LaCuIn2 in Cmcm, (110) surface, 8.3 Å film by HISS (remark: doubtful: it includes the strain energy of another functional's geometry) -> surface energy 1.06 J/m²
tetragonal Al2RhTa in #123, (110) facet, 12.4 Å film by SOGGA (remark: doubtful: it includes the strain energy of another functional's geometry) -> surface energy 2.37 J/m²
rhombohedral Zn3Hg2SeTe4 in #160, (11-20) facet, 8.7 Å film by HSE06 -> surface energy 0.19 J/m²
tetragonal Al8Rh in #139, (100) facet, 16.8 Å film by HSE06 (remark: doubtful: it includes the strain energy of another functional's geometry) -> surface energy 1.06 J/m²
cubic SnInSr2 in #225, (110) facet, 11.3 Å film by PET-OMat-S (machine-learned potential) -> surface energy 0.40 J/m²
tetragonal Cu3Ag7 in #99, (110) facet, 8.0 Å film by PET-OMAD-S (machine-learned potential) -> surface energy 1.26 J/m²
orthorhombic WNb in #65, (010) facet, 9.1 Å film by SevenNet-0 (machine-learned potential) -> surface energy 2.75 J/m²
monoclinic NiPd2VGe2 in #11, (100) facet, 18.6 Å film by r²SCAN+rVV10 (remark: doubtful: it includes the strain energy of another functional's geometry) -> surface energy 1.27 J/m²
cubic RhAsTe in #198, (001) facet, 15.4 Å film by SevenNet-0+D3(BJ) (machine-learned potential) -> surface energy 1.05 J/m²
rhombohedral Zn4HgSe2Te3 in #160, (11-20) facet, 8.5 Å film by AM05 (remark: doubtful: it includes the strain energy of another functional's geometry) -> surface energy 0.23 J/m²
orthorhombic LiRbO in #62, (010) facet, 8.7 Å film by HSE06 (remark: doubtful: it includes the strain energy of another functional's geometry) -> surface energy 0.61 J/m²
monoclinic BiFeSc4 in #15, (001) facet, 7.7 Å film by PBEsol -> surface energy 1.41 J/m²